Calculated properties

r²SCAN+rVV10 predicts that K3TaPo2Se2 [Fmm2] has a main component Vzz of the EFG tensor at Ta of -7.06 ×10²¹ V/m², a ηQ(Ta) of 0.34, a size of the Ta NMR quadrupolar coupling CQ of 541 MHz, a highest ν_NQR(Ta) of 115 MHz, a main component Vzz of the EFG tensor at Po of -19.2 ×10²¹ V/m² and a ηQ(Po) of 0.91.